DFT results

Mo(110)-(2×1) with 0.5 ML of O in threefold hollow sites, Cl atom (in Cl3MoO; bonded to Mo) of reacted MoOCl4 (split into Cl3MoO (on Mo and O) and Cl (on Mo)), adsorbed at a surface density of 0.89 × 10¹⁴ per cm² by r2SCAN ΔSCF on r2SCAN+rVV10 geometries (remark: not checked against measurements; other products may be lower) -> Cl 2p3/2 binding energy shift relative to Cl bonded to Mo in gas-phase MoOCl4 (work function of the adsorbate-free surface added) -3.46 eV, initial-state component of the Cl 2p3/2 binding energy shift with respect to Cl bound to Mo in gaseous MoOCl4, vacuum-referenced by adding the adsorbate-free surface's work function -1.29 eV, final-state contribution to the Cl 2p3/2 core-level shift relative to Cl bonded to Mo in gas-phase MoOCl4, with the work function of the adsorbate-free surface added -2.17 eV
uncovered (111) face of iridium, Cl atom (bonded to Si) of intact adsorbed SiCl4, adsorbed at a surface density of 0.98 × 10¹⁴ per cm² by PBEsol ΔSCF on r2SCAN+rVV10 geometries (remark: not checked against measurements; at best metastable, as a reacted form is lower; a charge-transfer final state, so the main line may lie higher) -> Cl 2p3/2 binding energy shift relative to Cl bonded to Si in gas-phase SiCl4 (work function of the adsorbate-free surface added) -2.28 eV